Simulation summary

Pd<sub>5</sub>Ca in P6/mmm, hexagonal (structure optimized with r2SCAN) was studied in r²SCAN with spin–orbit coupling + Boltzmann transport with a constant relaxation time (remark: the same calculation in r2SCAN missed its lab check on Hall coefficients for a constant mean free path; the mean Hall coefficient's sign depends on the scattering that is assumed), where its initial slope dρ_H/dB of the ordinary Hall resistivity for B ∥ a at 295 K (negative if electron-like) equals -1.19 ×10⁻¹⁰ m³/C, its R<sub>H</sub> (ordinary, B → 0, B ∥ c, T = 295 K, negative if electron-like) equals 0.151 ×10⁻¹⁰ m³/C and its direction-averaged initial slope dρ_H/dB of the ordinary Hall resistivity at 295 K (negative if electron-like) equals -0.745 ×10⁻¹⁰ m³/C. Within LAK + Boltzmann transport with a constant relaxation time, Zr5GaSn3 in P63/mcm (r2SCAN structure) (remark: the same calculation in r2SCAN missed its lab check on Hall coefficients for a constant mean free path; the mean Hall coefficient's sign depends on the scattering that is assumed; may not be converged; so anisotropic that a polycrystal's value can lie far from the mean) is found to have an initial slope dρ_H/dB of the ordinary Hall resistivity for B ∥ a at 295 K (negative if electron-like) of 0.074 ×10⁻¹⁰ m³/C, a R<sub>H</sub> (ordinary, B → 0, B ∥ c, T = 295 K, negative if electron-like) of 2.61 ×10⁻¹⁰ m³/C and a direction-averaged initial slope dρ_H/dB of the ordinary Hall resistivity at 295 K (negative if electron-like) of 0.920 ×10⁻¹⁰ m³/C. Os<sub>2</sub>LuSi<sub>2</sub> in I4/mmm, tetragonal (structure optimized with r2SCAN) was studied in LAK + Boltzmann transport with a constant relaxation time (remark: the same calculation in r2SCAN missed its lab check on Hall coefficients for a constant mean free path), where its initial slope dρ_H/dB of the ordinary Hall resistivity for B ∥ a at 295 K (negative if electron-like) equals 1.61 ×10⁻¹⁰ m³/C, its R<sub>H</sub> (ordinary, B → 0, B ∥ c, T = 295 K, negative if electron-like) equals 3.13 ×10⁻¹⁰ m³/C and its direction-averaged initial slope dρ_H/dB of the ordinary Hall resistivity at 295 K (negative if electron-like) equals 2.12 ×10⁻¹⁰ m³/C. Ni<sub>2</sub>YB<sub>2</sub> in C2/c, monoclinic (r2SCAN-optimized geometry with lattice parameters b < c < a) was studied in LAK + Boltzmann transport with a constant relaxation time (remark: the same calculation in r2SCAN missed its lab check on Hall coefficients for a constant mean free path; so anisotropic that a polycrystal's value can lie far from the mean), where its direction-averaged initial slope dρ_H/dB of the ordinary Hall resistivity at 295 K (negative if electron-like) equals 1.19 ×10⁻¹⁰ m³/C. B2 AuMg in Pm-3m, cubic (structure optimized with r2SCAN) was studied in PBEsol + Boltzmann transport with a constant mean free path (remark: the same calculation in r2SCAN missed its lab check), where its normal Hall coefficient at 295 K (low field, negative for n-type conduction) equals -0.376 ×10⁻¹⁰ m³/C. NbPd2 in Immm (r2SCAN structure, axes a < b < c) was studied in r²SCAN + Boltzmann transport with a constant mean free path (remark: this method missed its lab check; the mean Hall coefficient's sign depends on the scattering that is assumed; the bands' parts of the mean Hall coefficient nearly cancel, so unequal scattering could change even its sign; so anisotropic that a polycrystal's value can lie far from the mean), where its initial slope dρ_H/dB of the ordinary Hall resistivity for B ∥ a at 295 K (negative if electron-like) equals -0.400 ×10⁻¹⁰ m³/C, its ordinary Hall effect (OHE) coefficient in a weak b-axis magnetic field at 295 K (negative for electrons) equals -1.07 ×10⁻¹⁰ m³/C, its R<sub>H</sub> (ordinary, B → 0, B ∥ c, T = 295 K, negative if electron-like) equals 0.833 ×10⁻¹⁰ m³/C and its direction-averaged initial slope dρ_H/dB of the ordinary Hall resistivity at 295 K (negative if electron-like) equals -0.214 ×10⁻¹⁰ m³/C. Within LAK + Boltzmann transport with a constant relaxation time, Pt<sub>2</sub>SrAs<sub>2</sub> in P2<sub>1</sub>/c, monoclinic (r2SCAN-optimized geometry with lattice parameters b < c < a) (remark: the same calculation in r2SCAN missed its lab check on Hall coefficients for a constant mean free path; a component's sign depends on the scattering that is assumed; so anisotropic that a polycrystal's value can lie far from the mean) is found to have a direction-averaged initial slope dρ_H/dB of the ordinary Hall resistivity at 295 K (negative if electron-like) of 5.39 ×10⁻¹⁰ m³/C. beta-magnesium silver antimonide (structure optimized with r2SCAN) was studied in r²SCAN + Boltzmann transport with a constant relaxation time (remark: this method missed its lab check on Hall coefficients for a constant mean free path), where its initial slope dρ_H/dB of the ordinary Hall resistivity for B ∥ a at 295 K (negative if electron-like) equals 16.0 ×10⁻¹⁰ m³/C, its R<sub>H</sub> (ordinary, B → 0, B ∥ c, T = 295 K, negative if electron-like) equals 4.11 ×10⁻¹⁰ m³/C and its direction-averaged initial slope dρ_H/dB of the ordinary Hall resistivity at 295 K (negative if electron-like) equals 12.0 ×10⁻¹⁰ m³/C. LaPdSn2 in Cmcm (r2SCAN structure, axes a < c < b) was studied in LAK + Boltzmann transport with a constant mean free path (remark: the same calculation in r2SCAN missed its lab check; a component's sign depends on the scattering that is assumed; so anisotropic that a polycrystal's value can lie far from the mean), where its initial slope dρ_H/dB of the ordinary Hall resistivity for B ∥ a at 295 K (negative if electron-like) equals 8.38 ×10⁻¹⁰ m³/C, its ordinary Hall effect (OHE) coefficient in a weak b-axis magnetic field at 295 K (negative for electrons) equals 1.79 ×10⁻¹⁰ m³/C, its R<sub>H</sub> (ordinary, B → 0, B ∥ c, T = 295 K, negative if electron-like) equals -0.495 ×10⁻¹⁰ m³/C and its direction-averaged initial slope dρ_H/dB of the ordinary Hall resistivity at 295 K (negative if electron-like) equals 3.23 ×10⁻¹⁰ m³/C. Within r²SCAN with spin–orbit coupling + Boltzmann transport with a constant relaxation time, SnLuLi in P6<sub>3</sub>mc, hexagonal (structure optimized with r2SCAN) (remark: the same calculation in r2SCAN missed its lab check on Hall coefficients for a constant mean free path; a component's sign depends on the scattering that is assumed) is found to have an initial slope dρ_H/dB of the ordinary Hall resistivity for B ∥ a at 295 K (negative if electron-like) of 3.02 ×10⁻¹⁰ m³/C, a R<sub>H</sub> (ordinary, B → 0, B ∥ c, T = 295 K, negative if electron-like) of 11.0 ×10⁻¹⁰ m³/C and a direction-averaged initial slope dρ_H/dB of the ordinary Hall resistivity at 295 K (negative if electron-like) of 5.68 ×10⁻¹⁰ m³/C. filled skutterudite Ru<sub>4</sub>SrSb<sub>12</sub> (structure optimized with r2SCAN) was studied in r²SCAN + Boltzmann transport with a constant mean free path (remark: this method missed its lab check; may not be converged; the bands' parts of the mean Hall coefficient nearly cancel, so unequal scattering could change even its sign), where its normal Hall coefficient at 295 K (low field, negative for n-type conduction) equals 9.55 ×10⁻¹⁰ m³/C. Cu<sub>2</sub>SrGe<sub>2</sub> in I4/mmm, tetragonal (structure optimized with r2SCAN) was studied in HSE06 + Boltzmann transport with a constant relaxation time (remark: the same calculation in r2SCAN missed its lab check on Hall coefficients for a constant mean free path), where its initial slope dρ_H/dB of the ordinary Hall resistivity for B ∥ a at 295 K (negative if electron-like) equals 1.18 ×10⁻¹⁰ m³/C, its R<sub>H</sub> (ordinary, B → 0, B ∥ c, T = 295 K, negative if electron-like) equals -0.179 ×10⁻¹⁰ m³/C and its direction-averaged initial slope dρ_H/dB of the ordinary Hall resistivity at 295 K (negative if electron-like) equals 0.725 ×10⁻¹⁰ m³/C. Within PBEsol + Boltzmann transport with a constant relaxation time, Cu<sub>4</sub>SrAs<sub>2</sub> in R-3m, rhombohedral (structure optimized with r2SCAN) (remark: the same calculation in r2SCAN missed its lab check on Hall coefficients for a constant mean free path) is found to have an initial slope dρ_H/dB of the ordinary Hall resistivity for B ∥ a at 295 K (negative if electron-like) of -6.92 ×10⁻¹⁰ m³/C, a R<sub>H</sub> (ordinary, B → 0, B ∥ c, T = 295 K, negative if electron-like) of 3.66 ×10⁻¹⁰ m³/C and a direction-averaged initial slope dρ_H/dB of the ordinary Hall resistivity at 295 K (negative if electron-like) of -3.39 ×10⁻¹⁰ m³/C. BaTiSe3 in P63/mmc (r2SCAN structure) was studied in r²SCAN + Boltzmann transport with a constant relaxation time (remark: this method missed its lab check on Hall coefficients for a constant mean free path; without dispersion, so weakly bound layers or chains may lie too far apart; so anisotropic that a polycrystal's value can lie far from the mean), where its initial slope dρ_H/dB of the ordinary Hall resistivity for B ∥ a at 295 K (negative if electron-like) equals -14.3 ×10⁻¹⁰ m³/C, its R<sub>H</sub> (ordinary, B → 0, B ∥ c, T = 295 K, negative if electron-like) equals 124 ×10⁻¹⁰ m³/C and its direction-averaged initial slope dρ_H/dB of the ordinary Hall resistivity at 295 K (negative if electron-like) equals 31.7 ×10⁻¹⁰ m³/C. Cu<sub>4</sub>Pd in P4<sub>2</sub>/m, tetragonal (structure optimized with r2SCAN) was studied in PBEsol + Boltzmann transport with a constant mean free path (remark: the same calculation in r2SCAN missed its lab check), where its initial slope dρ_H/dB of the ordinary Hall resistivity for B ∥ a at 295 K (negative if electron-like) equals -1.35 ×10⁻¹⁰ m³/C, its R<sub>H</sub> (ordinary, B → 0, B ∥ c, T = 295 K, negative if electron-like) equals 2.01 ×10⁻¹⁰ m³/C and its direction-averaged initial slope dρ_H/dB of the ordinary Hall resistivity at 295 K (negative if electron-like) equals -0.232 ×10⁻¹⁰ m³/C. Within r²SCAN with spin–orbit coupling + Boltzmann transport with a constant mean free path, Rh<sub>7</sub>Mg<sub>4</sub>P<sub>6</sub> in Im-3m, cubic (structure optimized with r2SCAN) (remark: the same calculation in r2SCAN missed its lab check) is found to have a normal Hall coefficient at 295 K (low field, negative for n-type conduction) of 9.85 ×10⁻¹⁰ m³/C. NiAs-type IrSb (structure optimized with r2SCAN) was studied in r²SCAN with spin–orbit coupling + Boltzmann transport with a constant mean free path (remark: the same calculation in r2SCAN missed its lab check; the lattice has imaginary phonons at 295 K in one or more functionals; a component's sign depends on the scattering that is assumed), where its initial slope dρ_H/dB of the ordinary Hall resistivity for B ∥ a at 295 K (negative if electron-like) equals -0.247 ×10⁻¹⁰ m³/C, its R<sub>H</sub> (ordinary, B → 0, B ∥ c, T = 295 K, negative if electron-like) equals 0.997 ×10⁻¹⁰ m³/C and its direction-averaged initial slope dρ_H/dB of the ordinary Hall resistivity at 295 K (negative if electron-like) equals 0.168 ×10⁻¹⁰ m³/C. Within HSE06 + Boltzmann transport with a constant relaxation time, Pd<sub>9</sub>Hf<sub>5</sub>P<sub>7</sub> in Amm2, orthorhombic (DFT-r2SCAN optimised structure, a<sub>0</sub> < c<sub>0</sub> < b<sub>0</sub>) (remark: the same calculation in r2SCAN missed its lab check on Hall coefficients for a constant mean free path; so anisotropic that a polycrystal's value can lie far from the mean) is found to have an initial slope dρ_H/dB of the ordinary Hall resistivity for B ∥ a at 295 K (negative if electron-like) of -18.9 ×10⁻¹⁰ m³/C, an ordinary Hall effect (OHE) coefficient in a weak b-axis magnetic field at 295 K (negative for electrons) of 1.33 ×10⁻¹⁰ m³/C, a R<sub>H</sub> (ordinary, B → 0, B ∥ c, T = 295 K, negative if electron-like) of 14.2 ×10⁻¹⁰ m³/C and a direction-averaged initial slope dρ_H/dB of the ordinary Hall resistivity at 295 K (negative if electron-like) of -1.14 ×10⁻¹⁰ m³/C. Ir<sub>4</sub>Ba<sub>3</sub>Ge<sub>16</sub> in I4/mmm, tetragonal (structure optimized with r2SCAN) was studied in r²SCAN + Boltzmann transport with a constant relaxation time (remark: this method missed its lab check on Hall coefficients for a constant mean free path; a component's sign depends on the scattering that is assumed), where its initial slope dρ_H/dB of the ordinary Hall resistivity for B ∥ a at 295 K (negative if electron-like) equals 4.92 ×10⁻¹⁰ m³/C, its R<sub>H</sub> (ordinary, B → 0, B ∥ c, T = 295 K, negative if electron-like) equals 2.04 ×10⁻¹⁰ m³/C and its direction-averaged initial slope dρ_H/dB of the ordinary Hall resistivity at 295 K (negative if electron-like) equals 3.96 ×10⁻¹⁰ m³/C. Pd<sub>2</sub>Ca<sub>2</sub>Ge in Fdd2, orthorhombic (crystal structure from r2SCAN, cell edges c, a, b in order of increasing length) was studied in PBEsol + Boltzmann transport with a constant relaxation time (remark: the same calculation in r2SCAN missed its lab check on Hall coefficients for a constant mean free path; the mean Hall coefficient's sign depends on the scattering that is assumed; so anisotropic that a polycrystal's value can lie far from the mean), where its initial slope dρ_H/dB of the ordinary Hall resistivity for B ∥ a at 295 K (negative if electron-like) equals -6.70 ×10⁻¹⁰ m³/C, its ordinary Hall effect (OHE) coefficient in a weak b-axis magnetic field at 295 K (negative for electrons) equals 11.9 ×10⁻¹⁰ m³/C, its R<sub>H</sub> (ordinary, B → 0, B ∥ c, T = 295 K, negative if electron-like) equals 16.6 ×10⁻¹⁰ m³/C and its direction-averaged initial slope dρ_H/dB of the ordinary Hall resistivity at 295 K (negative if electron-like) equals 7.26 ×10⁻¹⁰ m³/C. zvyagintsevite (PbPd<sub>3</sub>) (structure optimized with r2SCAN) was studied in PBEsol + Boltzmann transport with a constant mean free path (remark: the same calculation in r2SCAN missed its lab check), where its normal Hall coefficient at 295 K (low field, negative for n-type conduction) equals 60.1 ×10⁻¹⁰ m³/C. Within HSE06 + Boltzmann transport with a constant mean free path, In<sub>2</sub>Ba in Imma, orthorhombic (r2SCAN-optimized geometry with lattice parameters a < b < c) (remark: the same calculation in r2SCAN missed its lab check) is found to have an initial slope dρ_H/dB of the ordinary Hall resistivity for B ∥ a at 295 K (negative if electron-like) of 8.26 ×10⁻¹⁰ m³/C, an ordinary Hall effect (OHE) coefficient in a weak b-axis magnetic field at 295 K (negative for electrons) of 17.2 ×10⁻¹⁰ m³/C, a R<sub>H</sub> (ordinary, B → 0, B ∥ c, T = 295 K, negative if electron-like) of 2.39 ×10⁻¹⁰ m³/C and a direction-averaged initial slope dρ_H/dB of the ordinary Hall resistivity at 295 K (negative if electron-like) of 9.28 ×10⁻¹⁰ m³/C. Within HSE06 + Boltzmann transport with a constant relaxation time, delta-YH2 in Fm-3m (r2SCAN structure) (remark: the same calculation in r2SCAN missed its lab check on Hall coefficients for a constant mean free path) is found to have a normal Hall coefficient at 295 K (low field, negative for n-type conduction) of -0.048 ×10⁻¹⁰ m³/C. Within RPBE + Boltzmann transport with electron-phonon scattering, InBi in P4/nmm (remark: the same calculation in r2SCAN missed its lab check on Hall coefficients for a constant mean free path; without dispersion, so weakly bound layers or chains may lie too far apart; the functionals disagree on the Hall coefficient's sign) is found to have an initial slope dρ_H/dB of the ordinary Hall resistivity for B ∥ a at 295 K (negative if electron-like) of 1.39 ×10⁻¹⁰ m³/C, a R<sub>H</sub> (ordinary, B → 0, B ∥ c, T = 295 K, negative if electron-like) of -0.050 ×10⁻¹⁰ m³/C, a direction-averaged initial slope dρ_H/dB of the ordinary Hall resistivity at 295 K (negative if electron-like) of 0.912 ×10⁻¹⁰ m³/C and a phonon-limited Hall mobility at 295 K from direction-averaged transport coefficients of 2.3 cm² V⁻¹ s⁻¹.